First-principles data

* Ga$_2$InAsSb$_2$ [Imm2]: N12 (remark: without LO-TO splitting) top zone-centre optical mode 226 1/cm
* ZrPtZn [Cmcm]: DFT-PBEsol (remark: without LO-TO splitting) top zone-centre optical mode 219 1/cm
* HfTi2N2 [Immm], at 10 GPa: DFT-HSE06 (remark: without LO-TO splitting) top zone-centre optical mode 674 1/cm
* BaRaPd$_2$O$_6$ [P3m1]: DFT-HSE06 (remark: without LO-TO splitting) top zone-centre optical mode 630 1/cm
* Hf$_2$TiSnC$_4$ [P3m1]: DFT-r2SCAN (remark: without LO-TO splitting) top zone-centre optical mode 745 1/cm
* MoRuAu [I4mm]: DFT-r2SCAN (remark: without LO-TO splitting) top zone-centre optical mode 220 1/cm
* ordered Sn$_{0.25}$Ge$_{0.125}$Si$_{0.625}$ [P3m1], ε$_{biax}$ = -0.8% in the (0001) plane: DFT-r2SCAN (remark: without LO-TO splitting) top zone-centre optical mode 462 1/cm
* FeSi-type ruthenium monosilicide [P2$_1$3], uniaxially strained by -0.5% along [110]: SOGGA11 (remark: without LO-TO splitting) top zone-centre optical mode 438 1/cm
* ordered Ba$_{0.5}$Ca$_{0.5}$Se [P6$_3$/mmc]: DFT-r2SCAN (remark: without LO-TO splitting) top zone-centre optical mode 243 1/cm
* In$_3$Al$_2$N$_2$P$_3$ [R3m], uniaxially strained by +2.4% along [1$\bar{1}$00], zero transverse strain: PET-OMAD-S (machine-learned potential) (remark: without LO-TO splitting) top zone-centre optical mode 682 1/cm
* Cs2Na2Mg4SbAs3 [I4mm], -2.4% biaxial strain in the (001) plane: DFT-PBEsol (remark: without LO-TO splitting) top zone-centre optical mode 344 1/cm
* LaAgZn$_2$ [F$\bar{4}$3m]: MACE-MPA-0 (machine-learned potential) (remark: without LO-TO splitting) top zone-centre optical mode 136 1/cm